B substituting for Si at the coincidence interface of tetragonal WSi2(110) with Si-terminated 3C-SiC(111) (on the most strongly compressed Si site, 0.71 nm²/solute, 4:9 matched surface cells, rotated 0.2°, SiC strained by -1.7%/-2.5%) was studied in DFT-r2SCAN (remark: not checked against measurements; an idealized interface, with no sites tried inside the SiC), where its segregation energy relative to a substitutional site in bulk WSi2 (negative = favorable segregation) equals 0.20 eV.
Within DFT-r2SCAN, Ti_Si at the (114)[1-10] symmetric tilt grain boundary in C11b WSi2 (X_Si substitutional at the GB, distance to GB plane 3.1 Å, one X atom per 0.82 nm²) (remark: not checked against measurements) is found to have a segregation energy relative to a substitutional site in bulk WSi2 (negative = favorable segregation) of -0.41 eV.
Within DFT-r2SCAN, W substituting for Si at the coincidence interface of tetragonal WSi2(110) with N-terminated TiN(111) (substituting for Si on the interface plane, one antisite atom per 0.71 nm², matched at 4:9 surface cells, rotated by 0.2°, TiN strained by 1.2% and 0.4%) (remark: not checked against measurements; an idealized interface, with no sites tried inside the TiN; the antisite atom relaxes over 1 Å off that site) is found to have a segregation energy relative to a substitutional site in bulk WSi2 (negative = favorable segregation) of -3.23 eV.
S substituting for Si at the coincidence interface of tetragonal WSi2(110) with Ta-terminated WC-type TaN(0001) (on the most strongly compressed Si site, 0.71 nm²/solute, 4:9 matched surface cells, rotated 0.2°, TaN strained by 3.1%/2.3%) was studied in DFT-r2SCAN (remark: not checked against measurements; an idealized interface, with no sites tried inside the TaN), where its segregation energy relative to a substitutional site in bulk WSi2 (negative = favorable segregation) equals -0.40 eV.